- FeInGaSe4 (space group I-4): r²SCAN magnetization M 0.57 Bohr magnetons per atom
- ordered CsCl0.75Br0.25 (space group I4/mmm), neutral vacant chlorine site (site 1 of 2), 32-atom cell: PBEsol total magnetic moment per cell 1 μB, maximum atom-resolved spin moment 0.018 μB
- S3 Se5 Ta2 W2 (space group P3m1), neutral vacant tungsten site (site 2 of 2), 48-atom cell: LDA N(E) within ~0.4 eV of EF 0.510 states/eV per atom
- SrCu2SnSb2 (space group P-3m1), Ge substituting for Sb, 1 in 8: r²SCAN cell length a 4.429 Å, unit cell dimension c 8.684 Å, mean dopant-site bond length (CN = 3) 2.436 Å, per-atom volume change ΔV/V0 -0.952 %